DFT results

Crystal & Space group & Method & Remark & Highest-frequency Γ mode without LO–TO splitting [cm⁻¹] \\
\hline
Au5Cu2 & #15 & PBEsol & without LO-TO splitting & 174 \\
Pb2Sn2S3Se & #166 & SevenNet-0 (machine-learned potential) & without LO-TO splitting & 223 \\
InTeS & Cmcm & PBEsol & without LO-TO splitting & 241 \\
Ti4CoPd & P4/mmm & MACE-MPA-0 (machine-learned potential) & doubtful: it relaxed to a cell whose proportions differ from the given one's by over 8%; without LO-TO splitting & 317 \\
Cr2CoGe & #216 & r2SCAN & doubtful; without LO-TO splitting & 269 \\
LaCo2SiP & #107 & r2SCAN & without LO-TO splitting & 374 \\
ZrTiAg & #107 & PBEsol & without LO-TO splitting & 247 \\
Ti2V3Si4 & #14 & PBEsol & without LO-TO splitting & 519 \\
HfTiAg2 & #99 & PET-OMAD-S (machine-learned potential) & without LO-TO splitting & 250 \\
Ca2AgGaN & #11 & MACE-MPA-0 (machine-learned potential) & without LO-TO splitting & 466 \\
Hf2Zr7 & #189 & PET-OMat-S (machine-learned potential) & without LO-TO splitting & 154 \\
Ag2SnTiS4 & #31 & PET-OMat-S (machine-learned potential) & without LO-TO splitting & 410 \\
In3Ga2As2Sb3 & #119 & SevenNet-0 (machine-learned potential) & without LO-TO splitting & 201 \\
Au8Ga2Sb & #12 & PET-OMAD-S (machine-learned potential) & without LO-TO splitting & 186 \\
Ta2NbCo9 & #166 & MACE-MPA-0 (machine-learned potential) & without LO-TO splitting & 269 \\
WZnAl2 & I-4m2 & PET-MAD-S 1.6 (machine-learned potential) & without LO-TO splitting & 359 \\